Computed values

[r²SCAN+D3(BJ)] Nb2W2Se7Te (P1), As substituting for Se (site 3 of 7), 1 in 14: N(E) within ~0.4 eV of EF = 0.461 states/eV per atom
[PBEsol] Mg4ZrNb3N8 (R-3m, no. 166), neutral point defect Vac_N (next to 3 Mg and 3 Nb), supercell size: 32 atoms: N(E) within ~0.4 eV of EF = 0.282 states/eV per atom
[PBEsol] Ag9Al2Sn (P4/mmm, no. 123), neutral point defect C_i, supercell size: 24 atoms: N(E) within ~0.4 eV of EF = 0.282 states/eV per atom
[PBEsol] Hf3Nb6Al5Hg (Cmmm), close pair: N(E) within ~0.4 eV of EF = 0.755 states/eV per atom, energy of the pair relative to the two isolated defects = 0.016 eV
[r2SCAN] ScZrSnC (P-3m1, no. 164), point defect Nb_Sc, 1/8 substitution (remark: doubtful: the average over energy may be far from the value at the Fermi level itself, and can even change the other way): N(E) within ~0.4 eV of EF = 0.392 states/eV per atom
[PBEsol] IrAgCu6 (P4/mmm, no. 123), neutral point defect Cu_Ir, supercell size: 32 atoms: N(E) within ~0.4 eV of EF = 0.509 states/eV per atom
[AM05] Sr2Au3Al6 (P31m, no. 157): N(E) within ~0.4 eV of EF = 0.423 states/eV per atom
[r2SCAN] BiRu3O6 (R3, no. 146), neutral point defect Vac_O (4-fold site), supercell size: 30 atoms: N(E) within ~0.4 eV of EF = 0.625 states/eV per atom